Calculated properties

* wurtzite AlN (P63mc), Y on Al's site next to interstitial N, charge +1, spin 1, about C1 symmetry, nucleus: N with 4 Al at 1.84 to 1.91 Å, 2.89 Å from the atom with the most spin: DD-PBE0 on HSE06 geometries isotropic ¹⁴N hfcc 2.60 MHz, nitrogen-14 anisotropic hyperfine parameter (A∥ − a)/2 0.86 MHz, quadrupolar coupling constant C_Q for nitrogen-14 0.39 MHz, Voronoi spin population of the atom 0.028 electrons
* BN (boron nitride) (F-43m), boron-on-nitrogen antisite defect (B_N), charge 0, spin 1, about Cs symmetry, nucleus: N with 4 B at 1.56 to 1.57 Å, 2.53 Å from the atom with the most spin, mean of 2 alike: r2SCAN on HSE06 geometries (remark: the ground state is unsure; in a test radical the isotropic part was over 25% off the all-electron value) isotropic ¹⁴N hfcc 5.75 MHz, nitrogen-14 anisotropic hyperfine parameter (A∥ − a)/2 1.59 MHz
* wurtzite GaN (P63mc), Fe on Ga's site next to interstitial F, charge -1, spin 5/2, about Cs symmetry, nucleus: N with 3 Ga at 1.94 to 1.95 Å and 1 Fe at 1.98 Å, 1.98 Å from the atom with the most spin: PBEsol on HSE06 geometries isotropic ¹⁴N hfcc 3.51 MHz, nitrogen-14 anisotropic hyperfine parameter (A∥ − a)/2 0.60 MHz, quadrupolar coupling constant C_Q for nitrogen-14 -1.13 MHz, Voronoi spin population of the atom 0.153 electrons